Computed values

We ran r2SCAN+rVV10 on a (121)-oriented ZnGaAlGeP₄ surface (space group #82) and found that its E_surf is 1.1 J/m2. We ran r2SCAN meta-GGA on the neutral point defect v_O in TaAsO₅ (space group #40) (at the O-rich extreme) and found that its ΔEf is 2.1 eV. When BaAcSiO₃N (space group #62) is calculated with HSE06 hybrid DFT, the calculated energy gap is 4.1 eV. When CaBiZnVO6 (space group Ama2) is calculated with r2SCAN meta-GGA, the E_form is -2.3 eV/atom. We ran r2SCAN+rVV10 on a (001)-oriented In₁₃CmSe₂₁ surface (space group #1) and found that its E_surf is 0.1 J/m2. When Ag₇MnTiV₇O₈F₃₂ (space group #1) is calculated with r2SCAN meta-GGA, the bulk modulus is 33 GPa. We ran r2SCAN meta-GGA on WCoNi₂ (space group #139) and found that its modulus of rigidity (G) is 106 GPa and its Young modulus is 280 GPa. We ran r2SCAN meta-GGA on Sc₂W₇ (space group #139) and found that its magnetic moment is 0.0 μ_B/atom. In experiments on CoAl (cubic, Pm-3m), the formation enthalpy is -110.5 kJ/mol (298 K). When CoAl (cobalt monoaluminide) (space group #198) is calculated with r2SCAN meta-GGA, the E_form is -0.3 eV/atom. We ran r2SCAN+rVV10 on KLiY₂Ge₂S₆ (space group #11) and found that its E_form is -1.5 eV/atom. When PrAcAl₂O₆ (space group #155) is calculated with r2SCAN meta-GGA, the crystallographic density Dx is 7.73 g/cm^3 and the energy above the lowest-energy combination of other phases is 14 meV/atom. We ran r2SCAN meta-GGA on Li₂MgGeS₄ (space group #82) and found that its electron effective mass for density of states calculations is 1.83 m₀, its DOS effective mass md* for holes is 4.42 m₀, its smallest vertical gap to the next band up among states near the conduction band edge is 0.92 eV, its electron effective mass in the lightest direction is 0.77 m₀, its largest principal value of the conduction-band effective mass tensor is 4.94 m₀ and its energy separation between the CBM and the opposite-spin conduction band edge is 0.00 eV. We ran r2SCAN+rVV10 on Pb₂Ta₂O₇ (lead pyrotantalate) (space group #36) and found that its volume per atom is 14 Å³ per atom. We ran r2SCAN+rVV10 on a neutral Ag vacancy in Na7Cu2Ag2TlAs4 (space group P1) and found that its net moment change per monovacancy (ΔM_vac) is 0.98 μ_B. We ran r2SCAN meta-GGA on Al2Cr2WO12 (space group P-1) and found that its magnetic moment is 0.0 μ_B/atom. We ran r2SCAN+rVV10 on InNb4Te4Se4 (space group R3m) and found that its volume per atom is 26 Å³ per atom. We ran r2SCAN meta-GGA on CsBaSrLaMg₈Al₈N₁₆ (space group #82) and found that its crystallographic density Dx is 4.09 g/cm^3, its energy above the lowest-energy combination of other phases is 3 meV/atom and its cohesive energy per atom is 4.78 eV/atom. When a (101̄1)-oriented Pd₃Se₂ surface (space group #155) is calculated with RPBE, the adsorption energy of atomic oxygen at the GGA-RPBE level is 2.20 eV, the energy of adsorption of OOH (GGA-RPBE) is 4.24 eV and the energy of adsorption of O minus that of OOH using the Hammer–Hansen–Nørskov revised PBE (RPBE) functional is -2.05 eV. We ran r2SCAN meta-GGA on Ruddlesden–Popper Sr₃Ti₂O₇ (space group #139) and found that its magnetic moment is 0.0 μ_B/atom. We ran r2SCAN meta-GGA on a (331)-oriented HfZrRu₂ surface (space group #225) and found that its E_surf is 2.6 J/m2. We ran HSE06 hybrid DFT on Zn₃Al₂S₆ (space group #5) and found that its calculated smallest direct band-gap energy Eg,dir is 3.95 eV. When Co₃Pd (space group #194) is calculated with r2SCAN meta-GGA, the crystallographic density Dx is 9.89 g/cm^3, the energy above the lowest-energy combination of other phases is 24 meV/atom, the cohesive energy per atom is 4.56 eV/atom and the density of states at the Fermi level is 0.44 per eV per atom. We ran r2SCAN+U on Cu₃Ge₂Nb₂O₁₂ (space group #201) and found that its volume per atom is 10 Å³ per atom. We ran revTPSS on Cr₂Si (space group #70) and found that its volume per atom is 11 Å³ per atom.